Computed values

With transition-state theory on ωB97M-V//r²SCAN+rVV10, we obtain for tricarbonyl(cycloheptatriene)molybdenum adsorbed on a full inhibitor layer of acetylacetone (enol) (bound by Hacac + NH2* → C5H7O2* + NH3; 3.4 per nm²) on a-Si₃N₄ with an areal density of 4.3 per nm² for NH₂ and 4.3 per nm² for NH (surface cell area 1.16 nm², p = 10 Pa) (remark: not checked against measurements; one patch of a glass that a learned potential made; the slab has a lower form; with estimated vibrations) a common logarithm of the fraction of sites occupied by the intact molecule at equilibrium at 250 °C, disregarding reactions of -8.3.

Calculations on MoCl5 adsorbed on a full inhibitor layer of trichloro(propyl)silane (bound by Si(nPr)Cl3 → SiC3H7Cl2* + Cl*; 1.7 per nm²), less one molecule per cell, on pristine (100) surface of TiN (surface cell area 1.78 nm², p = 10 Pa) with transition-state theory on r²SCAN+rVV10 (remark: not checked against measurements; its electronic state is in doubt; with estimated vibrations) yield a common logarithm of the fraction of sites occupied by the intact molecule at equilibrium at 400 °C, disregarding reactions of 0.0.

With transition-state theory on optB88-vdW//r²SCAN+rVV10, we obtain for bis(ethylbenzene)molybdenum adsorbed on a full inhibitor layer of butylphosphonic acid (bound by BuPO3H2 → PC4H10O3* + ½ H2; 5.4 per nm²), less one molecule per cell, on W (110), bare (surface cell area 1.48 nm², p = 10 Pa) (remark: not checked against measurements; the reference layer relaxed to a lower form; with estimated vibrations) a common logarithm of the fraction of sites occupied by the intact molecule at equilibrium at 250 °C, disregarding reactions of -7.4.

With transition-state theory on HSE06-D3(BJ)//r²SCAN+rVV10, we obtain for HfCl4 adsorbed on a full inhibitor layer of 2,2,6,6-tetramethyl-3,5-heptanedione (enol) (bound by Hthd + OH* → C11H19O2* + H2O; 1.4 per nm²), less one molecule per cell, on a-SiO₂ slab with 4.1 surface OH per nm² (surface cell area 1.45 nm², p = 10 Pa) (remark: not checked against measurements; one patch of a glass that a learned potential made; the slab has a lower form; with estimated vibrations) a common logarithm of the fraction of sites occupied by the intact molecule at equilibrium at 250 °C, disregarding reactions of 0.0.

Calculations on Mo(CO)6 adsorbed on a full inhibitor layer of methanethiol (bound by MeSH → CH3S* + ½ H2; 7.8 per nm²) on Mo (110), bare (surface cell area 1.54 nm², p = 10 Pa) with transition-state theory on optB88-vdW//r²SCAN+rVV10 (remark: not checked against measurements; with estimated vibrations) yield a common logarithm of the fraction of sites occupied by the intact molecule at equilibrium at 250 °C, disregarding reactions of -8.1.

With transition-state theory on ωB97M-V//r²SCAN+rVV10, we obtain for tetrakis(dimethylamido)hafnium adsorbed on a full inhibitor layer of hexanethiol (bound by HexSH + OH* → C6H13S* + H2O; 4.2 per nm²) on a-HfO₂ slab with 6.7 surface OH per nm² (surface cell area 1.19 nm², p = 10 Pa) (remark: not checked against measurements; one patch of a glass that a learned potential made; with estimated vibrations) a common logarithm of the fraction of sites occupied by the intact molecule at equilibrium at 250 °C, disregarding reactions of -7.7.

With transition-state theory on rev-vdW-DF2//r²SCAN+rVV10, we obtain for MoO2Cl2 adsorbed on a full inhibitor layer of acetylacetone (enol) (bound by Hacac → C5H7O2* + H*; 2.6 per nm²), less one molecule per cell, on bare C54-TiSi2(001) (1.57 nm² cell, gas at 10 Pa) (remark: not checked against measurements; the slab has a lower form; with estimated vibrations) a common logarithm of the fraction of sites occupied by the intact molecule at equilibrium at 400 °C, disregarding reactions of 0.0.

Calculations on tetrakis(dimethylamido)hafnium adsorbed on a full inhibitor layer of 3-hexyne (bound by hexyne → C6H9* + ½ H2; 2.7 per nm²), less one molecule per cell, on bare Cu(111) (1.48 nm² cell, gas at 10 Pa) with transition-state theory on optB88-vdW//r²SCAN+rVV10 (remark: not checked against measurements; with estimated vibrations) yield a common logarithm of the fraction of sites occupied by the intact molecule at equilibrium at 250 °C, disregarding reactions of -5.7.

With transition-state theory on HSE06-D3(BJ)//r²SCAN+rVV10, we obtain for isopropoxodimethylaluminium adsorbed on a full inhibitor layer of acetic acid (bound by AcOH + OH* → C2H3O2* + H2O; 5.4 per nm²) on amorphous Al2O3 with 7.2 OH per nm² (1.11 nm² cell, gas at 10 Pa) (remark: not checked against measurements; one patch of a glass that a learned potential made; the reference layer relaxed to a lower form; the slab has a lower form; with estimated vibrations) a common logarithm of the fraction of sites occupied by the intact molecule at equilibrium at 250 °C, disregarding reactions of -5.3.

Calculations on acetic acid adsorbed on Ru (0001), bare (surface cell area 1.01 nm², p = 10 Pa) with transition-state theory on r²SCAN+rVV10 yield a common logarithm of the fraction of sites occupied by the intact molecule at equilibrium at 250 °C, disregarding reactions of -2.1.